First-principles data

Formula; Symmetry; System; Theory; Average DOS within approximately ±0.2 eV of the Fermi level [states/eV per atom]
Ga₂V₆C; I4/mmm, no. 139; (101) surface plane, 8.8-Å-thick slab; r2SCAN; 0.754
Au₅Hf; Cmmm, no. 65; (010) surface plane, 18.1-Å-thick slab; HISS; 0.344